HgAu3(10-13) (P63/mmc) / r2SCAN meta-GGA / surface energy: 0.63 J/m²
Fe2Ir (Cmcm) / r2SCAN, with independent particles / film's extinction coefficient k at 193 nm: 1.88 / film's refractive index n at 193 nm: 1.16 / thickness for an optical density of 3 at 193 nm: 59 nm
Zn2SiAs3 (Imm2) / r2SCAN meta-GGA / root-mean-square Fermi velocity: 7.01 10⁵ m/s / plasma frequency along a: 5.59 eV / plasma frequency along b: 0.91 eV / plasma frequency along c: 1.24 eV
Sn2TlBr5(101) (I4/mcm) / r2SCAN meta-GGA / surface energy: 0.11 J/m²
In2GeS(101) (I-42d) / r2SCAN meta-GGA / surface energy: 0.62 J/m²
RuN3Cl2 (P-1) / r2SCAN+rVV10 / density: 3.27 g/cm³ / energy above competing phases: -102 meV/atom / cohesive energy: 4.44 eV/atom
Rh2Fe3TeSe12 (P2/m) / r2SCAN meta-GGA / computed band gap: 0.10 eV
ordered Cs0.75Na0.25AlO2 (P-1) / r2SCAN meta-GGA / energy of formation: -2.71 eV per atom
Pb4MgTeSe4 (I4/m) / r2SCAN+rVV10 / volume: 28.5 Å³ per atom
alpha-MoCuO4 (P-1) / r2SCAN+U / shear modulus: 26 GPa / Young's modulus: 70 GPa
AlGe3O8 (Immm) / r2SCAN meta-GGA / root-mean-square Fermi velocity: 2.10 10⁵ m/s / plasma frequency along a: 1.98 eV / plasma frequency along b: 1.95 eV / plasma frequency along c: 1.93 eV
Li2PdSn (F-43m), (111) surface / r2SCAN meta-GGA / surface energy: 0.79 J/m²
Mg7Sc3N2 (R-3m) / r2SCAN meta-GGA / energy of formation: -0.73 eV per atom
Hf5Ta7C8 (R3m) / r2SCAN meta-GGA / density: 13.94 g/cm³ / energy above competing phases: 9 meV/atom / cohesive energy: 8.28 eV/atom / states at Fermi level: 0.14 per eV per atom
Ru3VC (Pm-3m) / r2SCAN meta-GGA / density: 9.62 g/cm³ / energy above competing phases: 301 meV/atom / cohesive energy: 6.18 eV/atom / states at Fermi level: 0.85 per eV per atom
Al2IrOs(331) (Fm-3m) / r2SCAN meta-GGA / work function: 4.95 eV